NbN1−xSx (x = 0.5) (P-6m2, No. 187), randomly mixed alloy by DFT (r2SCAN) → V/N 13.3 A^3/atom